- In_i point defect near the interface of a-Al2O3 on a-InGa3Zn2O8, 5.7 Å into the amorphous InGa3Zn2O8 from interface 2, bonded to 6 O at charge +3, bonded to 1 In + 3 O at charge +1: TASK (remark: one site in one model; the glass itself may hold the carrier; not converged with the cell's size; the same calculation in HSE06 missed its lab check) +3/+1 trap level above the valence band edge of amorphous InGa3Zn2O8 2.36 eV
- Sn_Ga with added H near the a-HfO2/a-InGa3Zn2O8 interface, a-InGa3Zn2O8 side of interface 1, d = 1.2 Å: HISS (remark: one site in one model; a metastable level in HSE06; the glass itself may hold the carrier; includes a wider rearrangement of the stack; its depth differs with its charge; the same calculation in HSE06 missed its lab check) +1/0 trap level above the valence band edge of amorphous InGa3Zn2O8 3.06 eV